clean (110) surface of molybdenum, surface Mo atom (bonded to 10 Mo, and to Cl and Ti of the adsorbate; 0.1 Å above the adsorbate-free surface's top heavy atom; one of 3 alike) beside the adsorbed product of the step TiCl3* → TiCl2* + Cl* (earlier: TiCl4 dissociates at its bond to Cl), coverage 0.89 per nm² by PBEsol ΔSCF on r2SCAN+rVV10 geometries (remark: its lab check passed, but had no case like this; the product may have lower forms) → core-level Mo 3d5/2 binding energy (from the Fermi level, calibrated to one measured line) 227.74 eV, core-level Mo 3d5/2 binding-energy shift (relative to the substrate's own line) -0.15 eV
SiH2 on Si-terminated CoSi2(111) by rev-vdW-DF2 → net Bader charge on the adsorbate 0.15 e, work function change on adsorption (one adsorbate per 1.12 nm²) -0.17 eV, highest harmonic wavenumber of the adsorbate 2127 cm-1
amorphous InGaZnO4 with a low mass density of 4.75 g cm⁻³, O atom (bonded to 2 In and 1 Zn at 1.90 to 2.11 Å), defect-free, quenched sample 1 by HSE06 on r2SCAN geometries (remark: such values missed their lab check; a learned potential made the glass) → quadrupole coupling C_Q of ¹⁷O 5.61 MHz
beta-Ga2O3 [C2/m], vacancy of Ga, charge +2, spin 3/2, on the Ga site with 4 O at a mean 1.84 Å, about C1 symmetry, nucleus: O with 3 Ga at 1.87 to 2.01 Å, 4.83 Å from the atom with the most spin, mean of 2 alike by PBEsol on HSE06 geometries (remark: a lower, rearranged state exists; the state is in doubt; the ground state is unsure) → isotropic ¹⁷O hyperfine coupling a -8.60 MHz, axial ¹⁷O hyperfine coupling b (A∥ = a + 2b) -21.4 MHz, quadrupole coupling eQVzz/h of ¹⁷O -3.58 MHz, net spin on the atom (in its Voronoi cell) 0.413 electrons
HNMe2 adsorbed on amorphous Si2N2O with 1.7 NH2, 3.4 OH and 3.4 NH per nm², coverage 0.85 per nm², intact by rev-vdW-DF2//r2SCAN+rVV10 (remark: not checked against measurements; one small patch, and a learned potential made the glass; the surface is metastable, as it has a lower form) → adsorption energy (negative if bound) -0.75 eV
pristine InAs(110), surface As atom (bonded to 3 In; level with the surface's top heavy atom; one of 6 alike) by r2SCAN ΔSCF on r2SCAN+rVV10 geometries → core-level As 3d5/2 binding-energy shift (relative to the substrate's own line) -0.13 eV, initial-state part of the As 3d5/2 shift (relative to the substrate's own line) -0.20 eV, final-state (screening) part of the As 3d5/2 shift (relative to the substrate's own line) 0.07 eV
amorphous In-Ga-Zn-O (In:Ga:Zn = 3:1:1), O atom (bonded to 4 In; 3.81 Å from the defect) at an O vacancy (charge +2; the missing O was bonded to 2 In, 1 Ga and 1 Zn; nearest metals Zn at 2.1 Å, In at 2.4 Å, Ga at 2.5 Å, In at 2.7 Å and Zn at 3.3 Å) by r2SCAN meta-GGA (remark: not checked against measurements; a learned potential made the glass; includes a lasting rearrangement of the glass; without the cell's charged background, about 0.2 eV higher per unit of positive charge; with the core hole its sign may differ) → initial-state O 1s binding-energy shift (relative to its element's mean in the defect-free film) 0.32 eV, initial-state O 1s binding-energy shift (relative to the same atom without the defect) 0.07 eV
the gas-phase reaction AlH(CH3)Br → Al(CH3) + HBr by rev-vdW-DF2//PBE0-D3(BJ) (remark: the same calculation in ωB97M-V missed its lab check on main-group barriers; the saddle lies below the separated products) → activation enthalpy at 298 K (one step) 231.6 kJ/mol